formula & symmetry & system & method & remark & result \\
\hline
α-cristobalite SiO2(101) with 4.9 F per nm² & - & C atom (in C9H17N2Zr; bonded to 3 H and N; one of 4 alike) of reacted ZrCp(NMe2)3 (split into C9H17FN2Zr (with F from the slab, with no bond to the surface) and C2H6N (on Si)), coverage 0.61 per nm² & PBEsol ΔSCF on r2SCAN+rVV10 geometries & not checked against measurements; other products may be lower & C 1s BE shift vs. C bonded to 3 H and N in ZrCp(NMe2)3(g) 0.40 eV \\
5-coordinated surface site of ScF$_3$ (100) & - & ligand transfer F* + Al(C2H5)3 → C2H5* + AlF(C2H5)2, which hands C2H5 to a top Sc atom (originally bonded to 5 F), 1.62 nm² surface cell & rev-vdW-DF2//r2SCAN+rVV10 & r2SCAN+rVV10 missed its lab check on barriers; no saddle was found; the product has a lower form & intrinsic activation energy (relative to the adsorbed reactant) 2.89 eV \\
Pt(CH$_3$)$_2$(cod)(g) + SiH$_2$I$_2$(g) → Pt(CH$_3$)(cod)I(g) + SiH$_2$ICH$_3$(g) & - & cod: 1,5-cyclooctadiene & PBE0-D3(BJ)//ωB97X-D3(BJ) & not checked against measurements; part of the path wasn't followed, so the barrier may be higher & relative enthalpy ΔH of the singlet TS in step 1 of 2 at 298 K (separated reactants as zero) 76.7 kJ mol⁻¹ \\
ZnSnO$_3$ in non-crystalline form & - & reaction Zn-O + H2O → Zn-OH + H-O of one molecule with one Zn-O bond, at one 2.06 Å bond picked as typical, with the attacked Zn bonded to 4 O, and the leaving O to 3 Zn and 1 Sn at angles of 86°, 109° and 118° to the bond, at the transition state & r2SCAN+rVV10 & a learned potential made the glass; other bonds change too & q$_{Bader}$(attacked Zn) 1.28 e; AIM charge on the departing oxygen atom -1.29 e; Bader charge of the oxygen from the molecule -1.32 e; net Bader charge on the transferring H 0.66 e \\
HfO$_2$/SiO$_2$ on s-Si$_{0.75}$Ge$_{0.25}$(001) (pseudomorphic to Si) & - & Ge atom (bonded to 1 B at 2.08 Å, 2 Si at 2.38 to 2.40 Å and 1 Ge at 2.43 Å; bonded to the added B; 1.7 Å into the Si0.75Ge0.25 from the Si0.75Ge0.25/SiO2 interface at the channel's lower face) at a Si dangling bond (backed by two Ge and one O) with B in place of the Si (charge 0; 0.9 Å into the Si0.75Ge0.25 from the Si0.75Ge0.25/SiO2 interface at the channel's lower face) in a stack & r2SCAN ΔSCF on HSE06 geometries & atoms' shifts narrowly missed their lab check; one small model of the interface; the alloy is an ordered stand-in & Ge 2p binding energy shift referenced to the average in the interior of defect-free Si$_{0.75}$Ge$_{0.25}$ -0.12 eV \\
NbN & P-6m2 & Ir on Nb's site & RPBE on r2SCAN geometries & not checked against measurements & heat of solution of iridium (references: bulk Ir and bulk Nb) 4.36 eV \\
α-quartz GeO$_2$ & - & complex formed by a substitutional aluminum impurity at the germanium site and a substitutional silicon impurity at the germanium site, charge +1, spin 1, about C1 symmetry, nucleus: Si with 4 O at 1.60 to 1.70 Å, part of the defect, 4.53 Å from the atom with the most spin & PBEsol on HSE06 geometries & the isotropic part lacks core polarization & isotropic HFCC of ²⁹Si 11.5 MHz; ²⁹Si dipolar hyperfine coupling T (A∥ = a$_{iso}$ + 2T) -0.22 MHz \\
interphase-boundary diffusion of Bi along coincidence-matched Cu(111)/N-terminated WC-prototype TaN(0001) & - & lattices matched 4:3 by surface cells, in-plane rotation 30°, TaN lattice strained to fit by -0.6% and -0.6% & RPBE & the same calculation in r2SCAN missed its lab check; an idealized interface & [$\bar{1}$01] diffusion activation energy, migration plus any defect formation 1.14 eV; [1$\bar{2}$1] diffusion activation energy, migration plus any defect formation 1.14 eV; change in diffusion activation energy from bulk to boundary (direction of lowest activation energy) -0.12 eV; E$_a$,gb(min) − E$_a$,bulk + ΔE$_{seg}$ -0.42 eV \\